DFT results

We ran r2SCAN meta-GGA on Sr₂RuH₄ (I4/mmm, No. 139) and found that its mass of H₂ liberated in step 1 per unit mass of starting material is 1.44 %.
We ran r²SCAN+rVV10 on FeH(OH)F₂·H₂O (C2/m, No. 12) (species: H2, start: crystal) and found that its mass of H₂ liberated in step 1 per unit mass of starting material is 0.41 %.